Computed values

PBE0-D3(BJ)//ωB97X-D3(BJ) gives the gas-phase dissociative ionization e⁻ + CFBr3 → CBr3 + F⁺ + 2 e⁻ a thermochemical threshold energy at 0 K of 21.70 eV.
RPBE predicts that S at the Σ5 [001] symmetric tilt grain boundary with (210) boundary plane in fcc Ir (solute coverage 1.21 atoms/nm²) (remark: the same calculation in r2SCAN missed its lab check) has a segregation energy from its most stable site in bulk Ir (negative if bound) (most stable site) of -1.79 eV.
r²SCAN predicts that a bcc Mo bicrystal with O at its Σ3 (110) twist boundary (best interstitial site found, one segregated atom per 0.84 nm² of boundary plane) (remark: this method missed its lab check) has a segregation energy from an interstitial site in bulk Mo (negative if bound) of -1.50 eV.
optB88-vdW//rev-vdW-DF2 gives dissociation of adsorbed CH3OH into CH3O* and H* on Al-terminated θ-CuAl2(001) (remark: the same calculation in rev-vdW-DF2 missed its lab check) an activation barrier from the adsorbed reactant of 0.30 eV and an energy of the transition state relative to the gas-phase reactant of -0.53 eV.